{"compound": "La6RhSn2", "space_group": "P-62m, No. 189", "method": "BLYP", "density of states within about 0.2 eV of the Fermi level [states/eV per atom]": 1.421}
{"compound": "LaPdGa2Si", "space_group": "Imm2", "system": "(100) surface, 4.2 Å film", "method": "DFT-HSE06", "density of states within about 0.2 eV of the Fermi level [states/eV per atom]": 0.371}
{"compound": "VSe2", "space_group": "Cmce", "system": "sheet, 4 layers", "method": "rVV10", "density of states within about 0.2 eV of the Fermi level [states/eV per atom]": 0.306, "spin polarisation near the Fermi level [%]": -60.33, "largest spin moment on one atom [μB]": 0.960}
{"compound": "(110) RhRuSnY surface", "space_group": "F-43m, No. 216", "system": "9.2 Å thick layer", "method": "DFT-HSE06", "density of states within about 0.2 eV of the Fermi level [states/eV per atom]": 0.330}
{"compound": "Pt4Cu3Al", "space_group": "C2/m", "system": "(100) surface, 5.9 Å film", "method": "DFT-r2SCAN", "density of states within about 0.2 eV of the Fermi level [states/eV per atom]": 0.424}
{"compound": "ZrAg2In", "space_group": "Fm-3m", "system": "(110) surface, 7.1 Å film", "method": "HISS", "density of states within about 0.2 eV of the Fermi level [states/eV per atom]": 0.477}
{"compound": "CoFe3Pt4", "space_group": "P4/mmm, No. 123", "method": "DFT-HSE06", "density of states within about 0.2 eV of the Fermi level [states/eV per atom]": 0.413, "spin polarisation near the Fermi level [%]": -46.97, "largest spin moment on one atom [μB]": 3.490}
{"compound": "(001) Ge4Ir2Pt surface", "space_group": "C2/m, No. 12", "system": "5.6 Å thick layer", "method": "DFT-r2SCAN", "density of states within about 0.2 eV of the Fermi level [states/eV per atom]": 0.583}
{"compound": "(100) Si4TiZr surface", "space_group": "Pmma, No. 51", "system": "5.4 Å thick layer", "method": "DFT-r2SCAN", "remark": "doubtful", "density of states within about 0.2 eV of the Fermi level [states/eV per atom]": 0.528}
{"compound": "(110) CaIr2Zr surface", "space_group": "P4/mmm, No. 123", "system": "11.4 Å thick layer", "method": "DFT-HSE06", "density of states within about 0.2 eV of the Fermi level [states/eV per atom]": 0.604}
{"compound": "MoTi", "space_group": "Pmmn, No. 59", "method": "OFR2", "density of states within about 0.2 eV of the Fermi level [states/eV per atom]": 0.947}
{"compound": "(10-10) Rh2Ta3V3 surface", "space_group": "R32, No. 155", "system": "8.0 Å thick layer", "method": "DFT-PBEsol", "density of states within about 0.2 eV of the Fermi level [states/eV per atom]": 1.220}
{"compound": "(11-20) AlCuNiZr surface", "space_group": "P-6m2, No. 187", "system": "4.1 Å thick layer", "method": "optPBE-vdW", "density of states within about 0.2 eV of the Fermi level [states/eV per atom]": 0.761}
{"compound": "Ni2CuAl5", "space_group": "R3m", "system": "(11-20) surface, 5.6 Å film", "method": "DFT-HSE06", "remark": "doubtful", "density of states within about 0.2 eV of the Fermi level [states/eV per atom]": 0.333}
{"compound": "SrIrSi", "space_group": "P213", "system": "(001) surface, 12.9 Å film", "method": "DFT-r2SCAN", "density of states within about 0.2 eV of the Fermi level [states/eV per atom]": 0.475}
{"compound": "Co2Fe5", "space_group": "R-3m, No. 166", "method": "vdW-DF2", "density of states within about 0.2 eV of the Fermi level [states/eV per atom]": 0.768, "spin polarisation near the Fermi level [%]": -3.26, "largest spin moment on one atom [μB]": 2.565}
{"compound": "Co2N", "system": "film, in (100) orientation,, approx. thickness 8 Å, Ir instead of the outermost Co", "method": "DFT-r2SCAN", "density of states within about 0.2 eV of the Fermi level [states/eV per atom]": 0.806}
{"compound": "SrMgPtGa2", "space_group": "Imm2", "system": "(100) surface, 6.5 Å film", "method": "rev-vdW-DF2", "density of states within about 0.2 eV of the Fermi level [states/eV per atom]": 0.611}
{"compound": "(11-20) Co2IrNi surface", "space_group": "P-6m2, No. 187", "system": "7.8 Å thick layer", "method": "DFT-PBEsol", "density of states within about 0.2 eV of the Fermi level [states/eV per atom]": 1.497, "spin polarisation near the Fermi level [%]": -48.78, "largest spin moment on one atom [μB]": 1.957}
{"compound": "(001) CoHf2N2 surface", "space_group": "I4/mmm, No. 139", "system": "11.6 Å thick layer", "method": "DFT (LDA)", "density of states within about 0.2 eV of the Fermi level [states/eV per atom]": 0.412}
{"compound": "(110) AgCu5Zn4 surface", "space_group": "P4/mmm, No. 123", "system": "8.3 Å thick layer", "method": "GAM", "remark": "doubtful: the cells may differ in a second way, such as a distortion that only some of them made, so their differences needn't come from the stated change", "density of states within about 0.2 eV of the Fermi level [states/eV per atom]": 0.333}
{"compound": "Ag2Al", "space_group": "C2/c", "system": "(001) surface, 9.2 Å film", "method": "DFT-HSE06", "density of states within about 0.2 eV of the Fermi level [states/eV per atom]": 0.310}
{"compound": "(001) NbTi8 surface", "space_group": "I4/mmm, No. 139", "system": "8.0 Å thick layer", "method": "DFT-PBEsol", "density of states within about 0.2 eV of the Fermi level [states/eV per atom]": 1.991}
{"compound": "Ba3Ga4Si2", "space_group": "C2/m, No. 12", "method": "DFT (LDA)", "density of states within about 0.2 eV of the Fermi level [states/eV per atom]": 0.502}
{"compound": "PtAuSn4", "space_group": "P4/mmm", "system": "(101) surface, 3.8 Å film", "method": "DFT-PBEsol", "remark": "doubtful", "density of states within about 0.2 eV of the Fermi level [states/eV per atom]": 0.637}
{"compound": "(001) InRh4Se8 surface", "space_group": "F-43m, No. 216", "system": "10.5 Å thick layer", "method": "DFT-HSE06", "density of states within about 0.2 eV of the Fermi level [states/eV per atom]": 0.332}
{"compound": "HfP2Ti3", "space_group": "I4mm, No. 107", "method": "SCAN+rVV10", "density of states within about 0.2 eV of the Fermi level [states/eV per atom]": 0.502}
{"compound": "(110) MgScY2 surface", "space_group": "P4/mmm, No. 123", "system": "12.4 Å thick layer", "method": "DFT (LDA)", "density of states within about 0.2 eV of the Fermi level [states/eV per atom]": 1.837}
{"compound": "Nb2WMo8", "space_group": "C2/m", "system": "(001) surface, 6.8 Å film", "method": "DFT-PBEsol", "density of states within about 0.2 eV of the Fermi level [states/eV per atom]": 1.127}
{"compound": "Pt3Au", "space_group": "P4/mmm", "system": "(110) surface, 5.9 Å film", "method": "DFT-r2SCAN", "density of states within about 0.2 eV of the Fermi level [states/eV per atom]": 1.321}
{"compound": "Hf3Zr2Mn", "space_group": "Cmmm", "system": "(100) surface, 4.9 Å film", "method": "TM", "density of states within about 0.2 eV of the Fermi level [states/eV per atom]": 1.298}
{"compound": "AgPt4", "space_group": "R-3m, No. 166", "method": "r2SCAN+SOC", "density of states within about 0.2 eV of the Fermi level [states/eV per atom]": 1.131}